DFT results

According to r2SCAN with semicore states, an O atom (bonded to 3 In and 1 Zn at 2.04 to 2.34 Å) in amorphous In-Ga-Zn oxide (In:Ga:Zn = 3:1:2) (defect-free, quenched sample 5) (remark: such values missed their lab check; a learned potential made the glass) has a nuclear quadrupole coupling constant C_Q of ¹⁷O of -2.83 MHz. At the r²SCAN level, an O atom (bonded to 1 In, 1 Ga and 1 Zn; 3.31 Å from the defect) at interstitial H (charge -1; as H on metal; nearest metals Zn at 1.6 Å, Zn at 1.8 Å, Zn at 3.3 Å, Ga at 3.4 Å and Ga at 3.7 Å) in underdense amorphous InGaZnO<sub>4</sub> of density 5.24 g/cm³ (remark: such values missed their lab check; a learned potential made the glass; usually not the lowest form at this charge) shows a nuclear quadrupole coupling constant C_Q of ¹⁷O of 4.75 MHz and an EFG asymmetry parameter η of 0.53. At the r²SCAN level, an O atom (bonded to 1 In and 3 Ga at 1.87 to 2.16 Å) in amorphous oxide with a metal composition of In:Ga:Zn = 1:2:1 (pristine, quenched model 1) (remark: such values missed their lab check; a learned potential made the glass) shows a nuclear quadrupole coupling constant C_Q of ¹⁷O of 2.66 MHz and an EFG asymmetry parameter η of 0.46. At the LAK on r2SCAN geometries level, an O atom (bonded to 1 In and 3 Zn; 3.76 Å from the defect) at interstitial H (charge -1; as a hydroxyl; nearest metals Zn at 2.3 Å, In at 2.6 Å, In at 2.8 Å, Zn at 2.9 Å and In at 2.9 Å) in amorphous In-Ga-Zn oxide (In:Ga:Zn = 5:1:6) (remark: such values missed their lab check; a learned potential made the glass; it may ionize in a larger cell; metals trap two of the electrons, and in HSE06 such forms are almost never as stable as charge +1) shows a nuclear quadrupole coupling constant C_Q of ¹⁷O of 1.64 MHz. At the LAK on r2SCAN geometries level, an O atom (bonded to 1 Ga and 3 Zn; 3.66 Å from the defect) at an O vacancy holding two H (charge 0; as two H on metals; the missing O was bonded to 2 Ga and 1 Zn; nearest metals Ga at 1.8 Å, Zn at 2.0 Å, Zn at 2.5 Å, Zn at 2.6 Å and Zn at 3.5 Å) in a-Ga-Zn-O (cation ratio Ga:Zn = 1:2) (remark: such values missed their lab check; a learned potential made the glass; includes a lasting rearrangement of the glass; the sign means little, as η is near 1) shows a nuclear quadrupole coupling constant C_Q of ¹⁷O of -2.86 MHz. At the r²SCAN level, an O atom (bonded to 1 In and 2 Zn; to 2 In and 2 Zn without the defect; 3.30 Å from the defect) at an O vacancy holding one H (charge +1; as H on metal; the missing O was bonded to 1 In, 1 Ga and 1 Zn; nearest metals In at 1.8 Å, Zn at 2.5 Å, Ga at 2.6 Å, In at 3.2 Å and Zn at 3.4 Å) in amorphous In-Ga-Zn oxide (In:Ga:Zn = 1:1:4) (remark: such values missed their lab check; a learned potential made the glass) shows a nuclear quadrupole coupling constant C_Q of ¹⁷O of 4.56 MHz and an EFG asymmetry parameter η of 0.26. According to LAK on r2SCAN geometries, an O atom (bonded to 2 In and 1 Ga; 2.64 Å from the defect) at interstitial H (charge +1; as a hydroxyl; nearest metals Ga at 2.3 Å, Zn at 2.6 Å, Ga at 2.9 Å, In at 3.1 Å and Ga at 3.2 Å) in amorphous oxide with a metal composition of In:Ga:Zn = 2:2:1 (remark: such values missed their lab check; a learned potential made the glass; includes a lasting rearrangement of the glass) has a nuclear quadrupole coupling constant C_Q of ¹⁷O of 3.62 MHz. According to r²SCAN, an O atom (bonded to 2 In and 1 Ga at 1.85 to 2.14 Å) in amorphous oxide with a metal composition of In:Ga:Zn = 2:1:3 (pristine, quenched model 2) (remark: such values missed their lab check; a learned potential made the glass) has a nuclear quadrupole coupling constant C_Q of ¹⁷O of 4.49 MHz and an EFG asymmetry parameter η of 0.57. According to LAK on r2SCAN geometries, an O atom (bonded to 4 In; 2.72 Å from the defect) at an O vacancy (charge +2; the missing O was bonded to 4 In; nearest metals In at 2.3 Å, In at 2.5 Å, In at 2.5 Å, In at 2.6 Å and In at 3.1 Å) in In<sub>2</sub>O<sub>3</sub> with an amorphous structure (remark: such values missed their lab check; a learned potential made the glass) has a nuclear quadrupole coupling constant C_Q of ¹⁷O of 2.39 MHz. At the HSE06 on r2SCAN geometries level, an O atom (bonded to 1 In, 1 Ga and 1 Zn at 1.77 to 2.13 Å) in amorphous oxide with a metal composition of In:Ga:Zn = 1:3:2 (pristine, quenched model 5) (remark: such values missed their lab check; a learned potential made the glass) shows a nuclear quadrupole coupling constant C_Q of ¹⁷O of 4.47 MHz. According to r²SCAN, an O atom (of a hydroxyl; neighbours In at 2.16 Å (which has 6 O), In at 2.18 Å (5 O); H at 0.986 Å; 0.99 Å from the defect) at interstitial H (charge -1; as a hydroxyl; nearest metals In at 2.6 Å, In at 2.6 Å, Zn at 2.7 Å, In at 2.7 Å and In at 2.9 Å) in a-In-Zn-O (cation ratio In:Zn = 1:1) (remark: such values missed their lab check; a learned potential made the glass; it may ionize in a larger cell; metals trap two of the electrons, and in HSE06 such forms are almost never as stable as charge +1) has a nuclear quadrupole coupling constant C_Q of ¹⁷O of 7.03 MHz and an EFG asymmetry parameter η of 0.47. According to r2SCAN with semicore states, an O atom (bonded to 3 In and 1 Zn at 2.00 to 2.44 Å) in amorphous In-Ga-Zn oxide (In:Ga:Zn = 2:1:1) (defect-free, quenched sample 4) (remark: such values missed their lab check; a learned potential made the glass) has a nuclear quadrupole coupling constant C_Q of ¹⁷O of -2.54 MHz. At the r²SCAN level, an O atom (bonded to 2 Ga and 1 Zn; 3.12 Å from the defect) at an O vacancy (charge +2; the missing O was bonded to 3 Ga and 1 Zn; nearest metals Ga at 1.9 Å, Zn at 2.4 Å, Ga at 2.4 Å, Ga at 2.5 Å and Ga at 3.2 Å) in a-Ga-Zn-O (cation ratio Ga:Zn = 5:1) (remark: such values missed their lab check; a learned potential made the glass) shows a nuclear quadrupole coupling constant C_Q of ¹⁷O of 5.41 MHz and an EFG asymmetry parameter η of 0.55. At the r²SCAN level, an O atom (bonded to 2 Ga and 1 Zn; 3.08 Å from the defect) at interstitial H (charge +1; as a hydroxyl; nearest metals Zn at 2.2 Å, Zn at 2.5 Å, In at 2.6 Å, In at 2.8 Å and In at 2.8 Å) in amorphous oxide with a metal composition of In:Ga:Zn = 1:1:2 (remark: such values missed their lab check; a learned potential made the glass) shows a nuclear quadrupole coupling constant C_Q of ¹⁷O of 5.53 MHz and an EFG asymmetry parameter η of 0.18. According to LAK on r2SCAN geometries, an O atom (bonded to 4 In; 3.57 Å from the defect) at interstitial H (charge +1; as a hydroxyl; nearest metals In at 2.6 Å, In at 2.6 Å, In at 2.8 Å, In at 2.9 Å and In at 3.1 Å) in amorphous oxide with a metal composition of In:Ga:Zn = 3:1:1 (remark: such values missed their lab check; a learned potential made the glass) has a nuclear quadrupole coupling constant C_Q of ¹⁷O of 2.48 MHz. According to r²SCAN, an O atom (bonded to 2 In and 1 Ga; 3.51 Å from the defect) at an O vacancy holding one H (charge -1; as H on metal; the missing O was bonded to 2 In and 1 Ga; nearest metals In at 2.0 Å, In at 2.0 Å, In at 3.4 Å, In at 3.4 Å and In at 3.5 Å) in amorphous In-Ga oxide (In:Ga = 3:1) (remark: such values missed their lab check; a learned potential made the glass; metals trap two of the electrons, and in HSE06 such forms are almost never as stable as charge +1) has a nuclear quadrupole coupling constant C_Q of ¹⁷O of 5.04 MHz and an EFG asymmetry parameter η of 0.29. According to HSE06 on r2SCAN geometries, an O atom (bonded to 1 In and 3 Zn; 3.50 Å from the defect) at an O vacancy (charge 0; the missing O was bonded to 2 In and 2 Zn; nearest metals Zn at 1.6 Å, Zn at 1.7 Å, In at 1.9 Å, In at 2.6 Å and Ga at 3.4 Å) in amorphous In-Ga-Zn oxide (In:Ga:Zn = 2:1:2) (remark: such values missed their lab check; a learned potential made the glass) has a nuclear quadrupole coupling constant C_Q of ¹⁷O of -2.50 MHz. At the LAK on r2SCAN geometries level, an O atom (bonded to 3 Ga; 2.73 Å from the defect) at an O vacancy holding two H (charge +2; as one H on metal and a hydroxyl; the missing O was bonded to 3 Ga; nearest metals Ga at 2.0 Å, Ga at 2.2 Å, Ga at 2.6 Å, Ga at 3.2 Å and Ga at 3.4 Å) in amorphous In-Ga oxide (In:Ga = 1:5) (remark: such values missed their lab check; a learned potential made the glass) shows a nuclear quadrupole coupling constant C_Q of ¹⁷O of 4.97 MHz. According to LAK on r2SCAN geometries, an O atom (bonded to 4 Zn; 2.76 Å from the defect) at an O vacancy holding two H (charge 0; as two H on metals; the missing O was bonded to 1 In and 3 Zn; nearest metals Zn at 1.9 Å, Zn at 2.1 Å, Zn at 2.2 Å, In at 2.3 Å and Zn at 3.0 Å) in amorphous In-Zn oxide (In:Zn = 1:3) (remark: such values missed their lab check; a learned potential made the glass) has a nuclear quadrupole coupling constant C_Q of ¹⁷O of -1.70 MHz. According to HSE06 on r2SCAN geometries, an O atom (bonded to 3 In and 1 Zn; 3.70 Å from the defect) at an O vacancy holding one H (charge -1; as H on metal; the missing O was bonded to 1 In, 1 Ga and 1 Zn; nearest metals Zn at 1.8 Å, In at 1.8 Å, In at 2.8 Å, In at 2.9 Å and Ga at 3.1 Å) in amorphous oxide with a metal composition of In:Ga:Zn = 4:2:3 (remark: such values missed their lab check; a learned potential made the glass; metals trap two of the electrons, and in HSE06 such forms are almost never as stable as charge +1) has a nuclear quadrupole coupling constant C_Q of ¹⁷O of 2.24 MHz. According to r2SCAN with semicore states, an O atom (bonded to 3 In at 2.09 to 2.15 Å) in amorphous In-Ga oxide (In:Ga = 2:1) (defect-free, quenched sample 1) (remark: such values missed their lab check; a learned potential made the glass) has a nuclear quadrupole coupling constant C_Q of ¹⁷O of 5.03 MHz. According to HSE06 on r2SCAN geometries, an O atom (bonded to 1 In, 1 Ga and 2 Zn; 2.97 Å from the defect) at an O vacancy (charge +2; the missing O was bonded to 1 Ga and 2 Zn; nearest metals Zn at 2.4 Å, Ga at 2.5 Å, Zn at 2.7 Å, Zn at 3.0 Å and Zn at 3.4 Å) in amorphous oxide with a metal composition of In:Ga:Zn = 5:1:3 (remark: such values missed their lab check; a learned potential made the glass; includes a lasting rearrangement of the glass) has a nuclear quadrupole coupling constant C_Q of ¹⁷O of -1.94 MHz. At the LAK on r2SCAN geometries level, an O atom (bonded to 3 Ga at 1.83 to 2.19 Å) (the higher in coupling of 2 such) in Ga<sub>2</sub>O<sub>3</sub> with an amorphous structure (pristine, quenched model 3) (remark: such values missed their lab check; a learned potential made the glass) shows a nuclear quadrupole coupling constant C_Q of ¹⁷O of 4.72 MHz. According to HSE06 on r2SCAN geometries, an O atom (bonded to 1 Ga and 3 Zn; 2.98 Å from the defect) at an O vacancy (charge 0; the missing O was bonded to 2 Ga and 1 Zn; nearest metals Ga at 1.4 Å, Ga at 1.6 Å, Zn at 1.7 Å, Zn at 3.3 Å and Zn at 3.4 Å) in amorphous Ga-Zn oxide (Ga:Zn = 1:5) (remark: such values missed their lab check; a learned potential made the glass; the sign means little, as η is near 1) has a nuclear quadrupole coupling constant C_Q of ¹⁷O of -2.05 MHz.